Within r²SCAN on HSE06 geometries, Pt on Ga's site in wurtzite GaN in P63mc (charge 0, spin 3/2, about C3v symmetry, nucleus: Ga with 4 N at 1.94 to 1.95 Å, 6.38 Å from the atom with the most spin, mean of 6 alike) is found to have a quadrupole coupling eQVzz/h of ⁶⁹Ga of 2.72 MHz and a net spin on the atom (in its Voronoi cell) of 0.001 electrons.
An In vacancy defect (VIn) in ZnGaInO4 in P2/m, No. 10 (Ga and Zn ordered in rows, charge -1, spin 1, on the In site with 6 O at a mean 2.19 Å, about C2h symmetry, nucleus: Ga with 5 O at 1.86 to 2.21 Å, 3.97 Å from the atom with the most spin, mean of 4 alike) was studied in PBEsol on HSE06 geometries (remark: this charge is never the stable one), where its quadrupole coupling eQVzz/h of ⁶⁹Ga equals -10.5 MHz and its net spin on the atom (in its Voronoi cell) equals 0.000 electrons.
The Al–O complex (Al_Ga–O_i) in beta-Ga2O3 in C2/m, No. 12 (charge -1, spin 1/2, on the Ga site with 6 O at a mean 2.00 Å, about C1 symmetry, nucleus: Ga with 6 O at 1.93 to 2.19 Å, 2.49 Å from the atom with the most spin) was studied in r²SCAN on HSE06 geometries (remark: this charge is never the stable one), where its quadrupole coupling eQVzz/h of ⁶⁹Ga equals 23.0 MHz and its net spin on the atom (in its Voronoi cell) equals -0.005 electrons.